Simulation summary

Task: estimate the PBEsol+SOC result for LaY3Ag2 in P4/mmm (+3.6% uniaxial strain along [110], other dimensions held).
Answer: calculated Eg 0.00 eV

Q: What does r2SCAN meta-GGA give for NiCoHfSc in F-43m (+2.25% shear strain between [001] and [110])?
A: The calculated Eg is 0.00 eV.

Q: What does HSE06+D3(BJ) give for C5H5I3GaN in P21/c (on the lattice of C5H5Br3GaN)?
A: The calculated Eg is 3.70 eV.

Task: estimate the r2SCAN+SOC result for Co3MnLa2P4 in P-4m2 (on the lattice of La2MnIr3P4).
Answer: calculated Eg 0.00 eV

Q: What does HSE06+D3 give for AsOFCl2 in P21/c (at 1 GPa)?
A: The calculated Eg is 4.94 eV.

Task: estimate the HSE06 hybrid DFT result for CdSn5Te6 in C2/m (+2% uniaxial strain along [010]).
Answer: calculated Eg 0.00 eV

Q: What does HSE06 hybrid DFT give for Zr27O49 in P3m1?
A: The calculated Eg is 0.41 eV.

Q: What does DFT (PBEsol) give for Zn2BeTe3 in Cmc21?
A: The calculated Eg is 1.76 eV.

Task: estimate the HSE06 hybrid DFT result for geikielite (magnesium metatitanate) in R-3 (-3% uniaxial strain along [0001]).
Answer: calculated Eg 5.32 eV
Experimentally, unstrained MgTiO3 (geikielite, R-3) has a band gap of 3.7 eV.

Task: estimate the r2SCAN meta-GGA result for Al5AgTi4 in P4/mmm.
Answer: calculated Eg 0.00 eV

Q: What does r2SCAN meta-GGA give for FeRh2Se6 in C2/m?
A: The calculated Eg is 0.00 eV.

Task: estimate the r2SCAN meta-GGA result for LaLiO2 in P4/nmm.
Answer: calculated Eg 1.73 eV

Q: What does r2SCAN meta-GGA give for Ta7Fe in Im-3m?
A: The calculated Eg is 0.00 eV.

Task: estimate the HSE12 result for Pb2Mg2SSe3 in P3m1.
Answer: calculated Eg 1.96 eV

Q: What does HSE06 hybrid DFT give for MgPbMn2Te4 in R3m (on the lattice of MgHgMn2Te4)?
A: The calculated Eg is 1.36 eV.

Task: estimate the r2SCAN meta-GGA result for Ni5Pt4 in I4/mmm (+1.6% biaxial strain in the (001) plane, other dimensions held).
Answer: calculated Eg 0.00 eV